Relaxed structures from a DFT study of the aqueous equilibrium [Zr(OH)4(H2O)2] + C6H6O ⇌ [Zr(C6H5O)(OH)3(H2O)2] + H2O; ligand, in any protonation state: phenolate

They can include metastable forms and fragments. Learned potentials proposed many of the starting structures.

A dissolved species (6 C, 12 H, 6 O and 1 Zr atoms, singlet), relaxed in B3LYP-D4 in a continuum of water:
25
pbc="F F F"
Zr 0.684 -1.458 -1.662
O 0.054 -1.126 0.253
C -0.302 -0.172 1.123
C 0.672 0.481 1.907
C 0.298 1.491 2.798
C -1.044 1.867 2.928
C -2.015 1.215 2.156
C -1.654 0.204 1.262
H 1.718 0.179 1.811
H 1.065 1.988 3.398
H -1.332 2.657 3.625
H -3.067 1.496 2.251
H -2.41 -0.311 0.664
O -1.096 0.052 -2.094
O 1.189 -0.962 -3.549
O 1.772 0.604 -1.222
O -0.544 -2.997 -2.1
O 2.386 -2.45 -1.207
H -1.459 0.57 -1.357
H -0.978 0.678 -2.826
H 1.258 -0.114 -4.005
H 1.819 1.254 -1.941
H 1.543 1.105 -0.421
H -1.128 -3.433 -1.464
H 2.572 -2.817 -0.332

A dissolved species (6 C, 10 H, 5 O and 1 Zr atoms, singlet), relaxed in B3LYP-D4 in a continuum of water:
22
pbc="F F F"
Zr -0.905 1.771 1.408
O -0.623 0.821 -0.343
C 0.089 -0.124 -0.982
C 1.327 -0.563 -0.473
C 2.053 -1.549 -1.146
C 1.563 -2.108 -2.333
C 0.334 -1.67 -2.84
C -0.402 -0.686 -2.174
H 1.705 -0.117 0.451
H 3.012 -1.88 -0.739
H 2.134 -2.878 -2.857
H -0.059 -2.099 -3.766
H -1.363 -0.343 -2.566
O 0.574 1.879 2.755
O -2.76 1.842 2.173
O -1.064 -0.499 2.103
O -0.775 3.65 0.755
H -1.159 -0.67 3.054
H 0.725 1.2 3.428
H -0.762 4.061 -0.12
H -3.279 1.061 2.414
H -0.362 -1.097 1.798

A dissolved species (6 C, 14 H, 7 O and 1 Zr atoms, singlet), relaxed in B3LYP-D4 in a continuum of water:
28
pbc="F F F"
Zr -0.114 0.688 -1.283
O -0.784 -0.25 0.417
C -0.292 -0.636 1.603
C -0.181 0.28 2.668
C 0.332 -0.132 3.902
C 0.743 -1.455 4.098
C 0.636 -2.368 3.04
C 0.127 -1.968 1.803
H -0.509 1.311 2.514
H 0.409 0.591 4.719
H 1.143 -1.774 5.064
H 0.955 -3.405 3.179
H 0.044 -2.676 0.974
O -1.084 2.478 -1.223
O -0.919 0.976 -3.692
O 1.509 1.133 -0.132
O 1.525 1.825 -2.652
O 0.463 -0.997 -2.326
O -2.407 -0.115 -1.709
H -1.719 2.856 -1.844
H -2.555 -1.029 -1.418
H 2.37 1.836 -2.173
H -0.838 1.881 -4.033
H 1.526 0.928 0.815
H 0.869 -1.715 -1.818
H 1.715 1.427 -3.517
H -2.554 -0.113 -2.669
H -0.41 0.423 -4.306

A dissolved species (6 C, 12 H, 6 O and 1 Zr atoms, singlet), relaxed in B3LYP-D4 in a continuum of water:
25
pbc="F F F"
Zr 1.457 1.198 -1.248
O -0.443 0.475 -0.995
C -1.214 -0.286 -0.209
C -1.96 0.292 0.839
C -2.752 -0.51 1.666
C -2.819 -1.894 1.468
C -2.083 -2.471 0.425
C -1.288 -1.68 -0.409
H -1.914 1.374 0.987
H -3.325 -0.045 2.473
H -3.439 -2.516 2.116
H -2.129 -3.551 0.256
H -0.722 -2.127 -1.231
O 1.94 -0.914 -0.32
O 1.678 0.535 -3.136
O 1.161 1.733 1.044
O 3.408 1.461 -0.769
O 1.002 3.117 -1.673
H 1.216 -1.462 0.028
H 2.667 -0.99 0.318
H 2.52 0.494 -3.611
H 0.422 1.332 1.53
H 1.932 1.673 1.63
H 3.964 0.976 -0.146
H 0.722 3.787 -1.034

A dissolved species with 12 outer waters (6 C, 36 H, 18 O and 1 Zr atoms, singlet), relaxed in B3LYP-D4 in a continuum of water:
61
pbc="F F F"
Zr 0.668 -0.355 0.308
O -0.031 -0.034 2.184
C -0.637 0.784 3.052
C 0.125 1.621 3.891
C -0.511 2.502 4.771
C -1.909 2.561 4.835
C -2.667 1.722 4.009
C -2.043 0.84 3.124
H 1.215 1.581 3.829
H 0.094 3.15 5.411
H -2.402 3.253 5.523
H -3.759 1.757 4.05
H -2.631 0.192 2.473
O -1.06 1.149 -0.218
O 1.127 -0.122 -1.705
O 1.717 1.707 0.633
O -0.5 -1.994 -0.056
O 2.41 -1.218 0.781
H -1.024 1.933 0.379
H -1.019 1.543 -1.138
H 0.443 -0.013 -2.393
H 2.181 1.99 -0.195
H 1.089 2.429 0.865
H -1.254 -2.21 0.538
H 3.131 -1.547 0.198
O 0.649 -4.074 -1.329
H -0.039 -4.504 -1.858
H 0.18 -3.348 -0.834
O -0.398 3.397 1.243
H -0.527 3.468 2.203
H -0.541 4.288 0.888
O 1.015 -1.798 -5.132
H 1.647 -1.36 -5.722
H 1.539 -2.041 -4.327
O -0.837 -0.138 -3.898
H -0.191 -0.688 -4.4
H -1.366 -0.768 -3.345
O -2.205 -1.777 -2.202
H -2.87 -1.225 -1.744
H -1.52 -1.902 -1.499
O 2.819 1.951 -1.836
H 2.442 2.651 -2.391
H 2.205 1.172 -1.941
O 2.26 -2.329 -2.738
H 1.714 -3.038 -2.317
H 1.881 -1.495 -2.344
O 4.357 -2.152 -0.976
H 3.687 -2.307 -1.688
H 4.674 -3.034 -0.73
O -3.501 -0.169 -0.23
H -4.245 0.44 -0.112
H -2.686 0.382 -0.169
O 3.203 -0.891 3.37
H 2.92 -1.012 2.428
H 2.481 -0.387 3.772
O -0.994 2.259 -2.651
H -0.884 1.459 -3.222
H -0.161 2.748 -2.739
O -2.874 -2.326 1.389
H -3.357 -3.102 1.068
H -3.23 -1.57 0.866

A dissolved species with 12 outer waters (6 C, 36 H, 18 O and 1 Zr atoms, singlet), relaxed in B3LYP-D4 in a continuum of water:
61
pbc="F F F"
Zr 0.887 -0.861 0.21
O 0.107 -0.008 1.939
C -0.196 1.224 2.39
C 0.797 2.03 2.978
C 0.49 3.32 3.417
C -0.808 3.829 3.282
C -1.8 3.025 2.708
C -1.503 1.733 2.266
H 1.81 1.632 3.076
H 1.274 3.935 3.868
H -1.044 4.839 3.625
H -2.819 3.407 2.601
H -2.274 1.111 1.81
O -0.831 0.367 -0.733
O 1.494 -1.17 -1.735
O 1.916 1.202 0.022
O -0.367 -2.473 0.218
O 2.603 -1.566 1.025
H -1.736 0.086 -0.416
H -0.742 1.351 -0.634
H 0.837 -1.099 -2.45
H 2.538 1.204 -0.746
H 1.289 1.952 -0.134
H -1.089 -2.398 0.874
H 3.235 -1.006 1.499
O -0.091 2.922 -0.618
H -0.129 3.21 -1.575
H -0.509 3.612 -0.082
O -0.14 3.45 -3.23
H -0.811 2.862 -3.651
H 0.73 3.121 -3.562
O -1.204 -4.084 3.509
H -0.562 -4.391 2.818
H -0.672 -3.951 4.308
O -0.943 -0.553 -3.316
H -1.437 -1.37 -3.09
H -0.895 -0.101 -2.441
O 2.321 2.543 -4.104
H 2.68 1.851 -3.495
H 2.256 2.108 -4.967
O -2.023 1.738 -4.379
H -1.704 0.843 -4.109
H -1.985 1.74 -5.347
O -3.177 -0.72 -0.02
H -2.951 -1.126 0.844
H -3.053 -1.444 -0.67
O 3.26 0.719 -2.289
H 4.172 0.397 -2.337
H 2.675 -0.09 -2.186
O 0.445 -4.81 1.436
H 1.392 -4.65 1.658
H 0.199 -4.018 0.9
O -2.108 -1.703 2.424
H -1.818 -2.531 2.877
H -1.324 -1.112 2.422
O 3.091 -4.087 1.9
H 3.308 -4.008 2.841
H 2.941 -3.154 1.593
O -2.141 -2.638 -1.851
H -1.426 -2.695 -1.165
H -2.435 -3.548 -2.005
